Crystal & Space group & Method & Result \\
\hline
barium niobium nitride (Ba$_{2}$NbN$_{3}$) & C2/c & hybrid DFT (HSE06) & computed minimum direct band gap 2.95 eV; computed E$_{g}$ (with SOC) 2.93 eV \\
C$_{16}$H$_{15}$N$_{5}$O & P$\bar{1}$ & hybrid DFT (HSE06) & computed minimum direct band gap 3.65 eV; computed E$_{g}$ (with SOC) 3.62 eV \\
lanthanum chromium uranium oxide (LaCrUO$_{6}$) & P$\bar{3}$1c & hybrid DFT (HSE06) & computed minimum direct band gap 3.20 eV; computed E$_{g}$ (with SOC) 3.00 eV \\
barium strontium molybdenum oxide (Ba$_{2}$SrMoO$_{6}$) & I4/m & hybrid DFT (HSE06) & computed minimum direct band gap 3.67 eV; computed E$_{g}$ (with SOC) 3.62 eV \\
cesium cadmium chloride (CsCd$_{5}$Cl$_{11}$) & C2/m & r2SCAN+rVV10 & computed minimum direct band gap 3.78 eV \\
potassium thallium manganese iodide (K$_{2}$TlMnI$_{6}$) & P1 & hybrid DFT (HSE06) & computed minimum direct band gap 0.41 eV \\
KLiPO$_{3}$F·H$_{2}$O & P2$_{1}$/c & hybrid DFT (HSE06) & computed minimum direct band gap 7.00 eV; computed E$_{g}$ (with SOC) 7.00 eV \\
rubidium cadmium zinc chloride (Rb$_{2}$CdZnCl$_{6}$) & R$\bar{3}$ & hybrid DFT (HSE06) & computed minimum direct band gap 3.34 eV; computed E$_{g}$ (with SOC) 3.33 eV \\
potassium sodium gallium iodide (KNaGa$_{2}$I$_{4}$) & P2/m & hybrid DFT (HSE06) & computed minimum direct band gap 3.16 eV; computed E$_{g}$ (with SOC) 3.07 eV; computed min. direct gap (incl. SOC) 3.07 eV \\
CsSrAsBr$_{6}$ & P312 & r2SCAN+rVV10 & computed minimum direct band gap 3.48 eV \\
weberite-type Gd$_{3}$NbO$_{7}$ & Cmcm & DFT (r2SCAN) & computed minimum direct band gap 3.14 eV \\
Ba2AgN & R3m, no. 160 & hybrid DFT (HSE06) & computed minimum direct band gap 1.03 eV; computed E$_{g}$ (with SOC) 0.75 eV \\
TlAgTeCl$_{6}$ & P312 & hybrid DFT (HSE06) & computed minimum direct band gap 3.23 eV; computed E$_{g}$ (with SOC) 2.58 eV; computed min. direct gap (incl. SOC) 2.95 eV \\
zinc aluminate spinel & - & GW (G0W0@r2SCAN) & computed minimum direct band gap 7.23 eV; QP weight at the VBM 0.81; QP weight at the CBM 0.86; computed E$_{g}$ (with SOC) 7.21 eV; computed min. direct gap (incl. SOC) 7.22 eV \\
Ba$_{5}$P$_{2}$O$_{2}$ & Ima2 & hybrid DFT (HSE06) & computed minimum direct band gap 1.94 eV; computed E$_{g}$ (with SOC) 1.86 eV \\
C$_{26}$H$_{28}$O$_{2}$S$_{4}$ & P$\bar{1}$ & hybrid DFT (HSE06) & computed minimum direct band gap 0.91 eV; computed E$_{g}$ (with SOC) 0.91 eV \\